Simulation summary

Compound, Case, Method, Ionization potential (IP) [eV]
Al2BN3, "nanosheet, +2% in-plane biaxial strain", PBE+D3, 5.4